DFT results

bulk non-polar orthorhombic (Pbcn) HfO2 was studied in r2SCAN+rVV10 (remark: not checked against measurements), where its volume per cation equals 36.39 Å³ and its energy above the bulk monoclinic (P21/c) polymorph equals 120.4 meV per cation. bulk monoclinic (P21/c) Hf0.5Zr0.5O2 was studied in r2SCAN+rVV10 (remark: not checked against measurements), where its volume per cation equals 34.59 Å³. bulk α-PbO2-type (Pbcn) SnO2 was studied in r2SCAN+rVV10 (remark: not checked against measurements), where its volume per cation equals 35.39 Å³ and its energy with the rutile-structured bulk (P42/mnm) taken as zero equals 41.3 meV per cation.